Simulation summary

| Compound | Space group | System | Theory | Remark | Formation energy [eV per atom] |
|---|---|---|---|---|---|
| GeSi₂N₄ | Cc, #9 | - | AM05 | doubtful: it includes the strain energy of another functional's geometry | -0.71 |
| ZrTiNbN₃ | Imm2, #44 | - | WC | doubtful: it includes the strain energy of another functional's geometry | -1.89 |
| HfSTe | P3m1, #156 | - | PET-OMat-S (machine-learned potential) | doubtful: it includes the strain energy of another functional's geometry | -1.18 |
| TiSiC2 | Cm | - | DFT-LDA | doubtful: it includes the strain energy of another functional's geometry | -0.08 |
| W12TaMo | P-1 | - | r2SCAN meta-GGA | - | -0.04 |
| Mn₂BiSbSe₄I₂ | Cm, #8 | - | DFT (PBEsol) | - | -0.40 |
| HfZrNbTe₆ | Cm, #8 | nanosheet, 1 ML | PBE+D3(BJ) | - | -0.53 |
| In2SbI | P63mc | sheet, 1 layer | DFT-LDA | doubtful: it includes the strain energy of another functional's geometry | -0.12 |
| Ag₂AlInO₄ | P3̄1m, #162 | - | DFT (PBEsol) | - | -1.55 |
| ZrCoH3 | Cmcm | - | DFT (PBEsol) | - | -0.51 |
| Ta₂VSi₆ | C222, #21 | - | vdW-DF | doubtful: it includes the strain energy of another functional's geometry | -0.23 |
| RuNiSi₄ | P4/mmm, #123 | - | DFT (PBE) | - | -0.35 |
| MgHf₂N₃I | P4/mmm, #123 | - | DFT (PBEsol) | doubtful: it includes the strain energy of another functional's geometry | -1.42 |
| MgCd₂Zn₃O₆ | C2, #5 | - | DFT (PBE) | - | -1.45 |
| BN | P-6m2 | sheet, 1 layer | rev-vdW-DF2 | - | -1.31 |
| Ge₂Si | Imma, #74 | - | revPBE | doubtful: it includes the strain energy of another functional's geometry | 0.04 |